compound & case & functional & remark & Eth (thermochemical, 0 K) [eV] \\
\hline
dissociative electron attachment to gas-phase WF₃(NH₂) yielding F⁻ and WF₂(NH₂) & - & B2GP-PLYP-D3(BJ)//ωB97X-D3(BJ) & not checked against measurements; a ground state's spin is unsure & 1.85 \\
CF₃⁻ + CHF₂CHF fragmentation channel in DEA to gaseous CF₃CHFCHF₂ & parent molecule: 1,1,1,2,3,3-hexafluoropropane & r²SCAN-D4//ωB97X-D3(BJ) & not checked against measurements & 2.15 \\
loss of a neutral Rh atom on electron ionization of gaseous Rh(OH) to leave OH⁺ and 2 free electrons & - & ωB97M-V//ωB97X-D3(BJ) & not checked against measurements; a ground state's spin is unsure; an atom's spin-orbit lowering may be too small & 16.19 \\
OH⁻ + Mn(OH) fragmentation channel in DEA to gaseous Mn(OH)₂ & - & r²SCAN-D4//ωB97X-D3(BJ) & not checked against measurements & 2.65 \\
the gas-phase dissociative electron attachment e⁻ + Co(CO)(NO)(OH2) → Co(NO)(OH2)⁻ (as loosely held pieces) + CO & - & PBE0-D3(BJ)//ωB97X-D3(BJ) & not checked against measurements & 0.90 \\
gas-phase dissociative ionization e⁻ + PhPO3H2 → C6H6O3P⁺ (SMILES [O]P(=O)(O)c1ccccc1) + H + 2 e⁻ & parent molecule: phenylphosphonic acid & B2GP-PLYP-D3(BJ)//ωB97X-D3(BJ) & not checked against measurements; a ground state's spin is unsure & 14.35 \\
gas-phase dissociative ionization e⁻ + Ni(EtCp)H → NiH⁺ + EtCp + 2 e⁻ & - & r²SCAN-D4//ωB97X-D3(BJ) & not checked against measurements & 11.58 \\
gas-phase ion-pair formation e⁻ + SnH2Me2 → SnH2Me⁺ + CH3⁻ + e⁻ & - & B2GP-PLYP-D3(BJ)//ωB97X-D3(BJ) & not checked against measurements & 10.02 \\
dissociative electron attachment to gas-phase FeBr(CO) yielding Br⁻ and Fe(CO) & - & ωB97M-V//ωB97X-D3(BJ) & not checked against measurements; a ground state's spin is unsure & 1.13 \\
dipolar dissociation (DD) channel e⁻ + NbO₂Cl → Cl⁻ + [NbO₂]⁺ + e⁻ (gas phase) & - & r²SCAN-D4//ωB97X-D3(BJ) & not checked against measurements & 9.04 \\
dissociative electron attachment to gas-phase TeBr producing Te⁻ and Br & - & ωB97M-V//ωB97X-D3(BJ) & not checked against measurements & 0.24 \\
the gas-phase dissociative electron attachment e⁻ + InH2(NMe2) → InH2⁻ + NMe2 & - & ωB97M-V//ωB97X-D3(BJ) & not checked against measurements & 1.34 \\
the gas-phase dissociative ionization e⁻ + TiCp(OMe)3 → Ti(OMe)3 + Cp⁺ + 2 e⁻ & - & ωB97M-V//ωB97X-D3(BJ) & not checked against measurements & 11.15 \\
gas-phase EI fragmentation pathway PS₂ + e⁻ → PS + S⁺ + 2e⁻ & - & CCSD(T)//ωB97X-D3(BJ) & not checked against measurements & 13.32 \\
dissociative electron attachment to gas-phase SiOCl yielding O⁻ and SiCl & - & ωB97M-V//ωB97X-D3(BJ) & not checked against measurements & 4.08 \\
the gas-phase ion-pair formation e⁻ + BHEt2 → BEt2⁺ + H⁻ + e⁻ & - & r²SCAN-D4//ωB97X-D3(BJ) & not checked against measurements & 9.48 \\
dissociative electron attachment to gas-phase SeOF₂ yielding O⁻ and SeF₂ & - & ωB97M-V//ωB97X-D3(BJ) & not checked against measurements & 2.93 \\
gas-phase dissociative electron attachment e⁻ + tBuNHNH2 → NHtBu⁻ + NH2 & parent molecule: tert-butylhydrazine & B2GP-PLYP-D3(BJ)//ωB97X-D3(BJ) & not checked against measurements & 1.88 \\
the gas-phase dissociative ionization e⁻ + BCl2(StBu) → BCl2⁺ + StBu + 2 e⁻ & - & B2GP-PLYP-D3(BJ)//ωB97X-D3(BJ) & not checked against measurements & 11.67 \\
gas-phase dissociative ionization e⁻ + InH2(NHtBu) → InH2⁺ + NHtBu + 2 e⁻ & - & CCSD(T)//ωB97X-D3(BJ) & not checked against measurements & 9.80 \\
gas-phase electron-impact dissociative ionization e + HfH₃Cl → HfH₃⁺ + Cl + 2e & - & r²SCAN-D4//ωB97X-D3(BJ) & not checked against measurements & 13.06 \\
gas-phase EI fragmentation pathway CoF₂Cl + e⁻ → CoF₂ + Cl⁺ + 2e⁻ & - & PBE0-D3(BJ)//ωB97X-D3(BJ) & not checked against measurements & 15.04 \\
gas-phase ion-pair formation e⁻ + SiMe2(NH2) → SiMe2⁺ + NH2⁻ + e⁻ & - & PBE0-D3(BJ)//ωB97X-D3(BJ) & not checked against measurements & 10.56 \\
AsFCl⁻ + Cl dissociation channel of electron attachment to an isolated AsFCl₂ molecule & - & B2GP-PLYP-D3(BJ)//ωB97X-D3(BJ) & not checked against measurements & 1.84 \\